DFT results

Q: What does r²SCAN give for SrCuP in P63/mmc?
A: The density of states within about 0.4 eV of the Fermi level is 0.097 states/eV per atom.

Task: estimate the revTPSS result for a neutral O vacancy (site 2 of 2) in BaSrNb2O6 in Cmmm (30-atom cell).
Answer: density of states within about 0.4 eV of the Fermi level 0.306 states/eV per atom

Task: estimate the r²SCAN result for WSiC2 in P3m1.
Answer: density of states within about 0.4 eV of the Fermi level 0.355 states/eV per atom

Task: estimate the r²SCAN result for Be2Ta in Fd-3m.
Answer: density of states within about 0.4 eV of the Fermi level 0.585 states/eV per atom

Q: What does GGA-PBEsol give for NiCoIrSi6 in Imm2?
A: The density of states within about 0.4 eV of the Fermi level is 0.255 states/eV per atom and the energy of mixing from NiCo2Si6 and NiIr2Si6 in the Immm structure is 6.107 meV/atom.

Task: estimate the GGA-PBE result for aluminum at the tin position (12-fold site) in Remeika phase La3Co4Sn13 (1 in 26).
Answer: density of states within about 0.4 eV of the Fermi level 0.413 states/eV per atom

Q: What does GGA-PBE give for Sr3Ca3Nb2O8 in Fmmm (remark: doubtful)?
A: The density of states within about 0.4 eV of the Fermi level is 0.438 states/eV per atom.

Task: estimate the DFT-LDA result for antimony at the sulfur position (next to 3 Mo) in TiMoS4 in P-6m2 (1 in 16).
Answer: density of states within about 0.4 eV of the Fermi level 0.452 states/eV per atom

Q: What does r²SCAN+rVV10 give for L12 Pd3Au in Pm-3m (remark: doubtful)?
A: The density of states within about 0.4 eV of the Fermi level is 1.085 states/eV per atom.

Task: estimate the PBE+D3(BJ) result for PtSeTe in P3m1.
Answer: density of states within about 0.4 eV of the Fermi level 0.330 states/eV per atom

Q: What does revPBE give for TaPbS2 in P63/mmc (remark: doubtful)?
A: The density of states within about 0.4 eV of the Fermi level is 0.307 states/eV per atom.

Q: What does GGA-PBE give for the (10-10) surface of WAs in P63mc (5.2 Å film)?
A: The density of states within about 0.4 eV of the Fermi level is 0.683 states/eV per atom.

Q: What does GGA-PBE give for arsenic at the germanium position (next to 2 Pb and 2 Si) in PbSi2Ge3 in Imm2 (6.67% As)?
A: The density of states within about 0.4 eV of the Fermi level is 0.153 states/eV per atom.

Q: What does WC give for ordered W0.5Mo0.5Ru3 in P-6m2?
A: The density of states within about 0.4 eV of the Fermi level is 1.000 states/eV per atom.

Q: What does rev-vdW-DF2 give for SnPt3S2Se6 in P2/m?
A: The density of states within about 0.4 eV of the Fermi level is 0.143 states/eV per atom.

Task: estimate the r²SCAN result for cobalt at the iron position in BaFe2Al9 in P6/mmm (1 in 4).
Answer: density of states within about 0.4 eV of the Fermi level 0.486 states/eV per atom

Task: estimate the DFT-LDA result for Ni3RuGeSi in Pmn2_1 (remark: doubtful).
Answer: density of states within about 0.4 eV of the Fermi level 0.577 states/eV per atom

Task: estimate the GGA-PBE result for oxygen at the nitrogen position in TaRuN in P4/nmm (1 in 8).
Answer: density of states within about 0.4 eV of the Fermi level 0.629 states/eV per atom

Task: estimate the GGA-PBEsol result for Nb2VCN2 in Amm2.
Answer: density of states within about 0.4 eV of the Fermi level 0.487 states/eV per atom

Task: estimate the DFT-LDA result for neutral selenium on the tellurium site in ordered CrSe0.5Te0.5 in P-3m1 (32-atom cell).
Answer: density of states within about 0.4 eV of the Fermi level 0.537 states/eV per atom, spin polarisation near the Fermi level 63.54 %, net spin moment of the cell 62.95 μB and largest spin moment on one atom 4.179 μB

Q: What does GGA-PBEsol give for a neutral iron-site vacancy (site 1 of 2) in L12 Fe3Pt (32-atom cell)?
A: The density of states within about 0.4 eV of the Fermi level is 1.132 states/eV per atom, the spin polarisation near the Fermi level is -34.72 %, the net spin moment of the cell is 63.52 μB and the largest spin moment on one atom is 2.678 μB.

Task: estimate the r²SCAN+SOC result for neutral gallium on the copper site in LaCuGa3 in I4mm (25-atom cell).
Answer: density of states within about 0.4 eV of the Fermi level 0.281 states/eV per atom

Task: estimate the GGA-PBE result for a neutral P vacancy (next to 6 In) in In2AlP3 in P-3m1 (24-atom cell).
Answer: density of states within about 0.4 eV of the Fermi level 0.309 states/eV per atom

Task: estimate the r²SCAN result for LaRu2Si2 in I4/mmm.
Answer: density of states within about 0.4 eV of the Fermi level 0.432 states/eV per atom

Task: estimate the GGA-PBE result for a neutral oxygen-site vacancy (next to 1 Nb and 1 Zr) in Ba2ZrNbO6 in P4/mmm (30-atom cell).
Answer: density of states within about 0.4 eV of the Fermi level 0.288 states/eV per atom

Q: What does GGA-PBEsol give for MgCd2Zn2CoO6 in Cm?
A: The density of states within about 0.4 eV of the Fermi level is 0.197 states/eV per atom, the spin polarisation near the Fermi level is -80.57 % and the largest spin moment on one atom is 2.580 μB.

Q: What does r²SCAN give for Ba3Pb2Ge7 in C2/m (remark: doubtful)?
A: The density of states within about 0.4 eV of the Fermi level is 0.457 states/eV per atom.

Task: estimate the WC result for neutral zirconium on the titanium site (site 1 of 2) in ordered Zr0.25Ti0.75Si2 in Cm (24-atom cell).
Answer: density of states within about 0.4 eV of the Fermi level 0.266 states/eV per atom

Task: estimate the r²SCAN+rVV10 result for TiMoSe4 in P-6m2.
Answer: density of states within about 0.4 eV of the Fermi level 0.230 states/eV per atom

Task: estimate the DFT-LDA result for phosphorus at the sulfur position (site 1 of 3) in Ta2PdS6 in C2/m (1 in 18).
Answer: density of states within about 0.4 eV of the Fermi level 0.233 states/eV per atom

Task: estimate the GGA-PBEsol result for Ir substituting for Pt in half-Heusler MnPtSn in F-43m (25% Ir).
Answer: density of states within about 0.4 eV of the Fermi level 0.656 states/eV per atom, spin polarisation near the Fermi level -18.06 %, net spin moment of the cell 14.1 μB and largest spin moment on one atom 3.557 μB

Task: estimate the LAK result for WMo3C4 in Pmm2.
Answer: density of states within about 0.4 eV of the Fermi level 0.182 states/eV per atom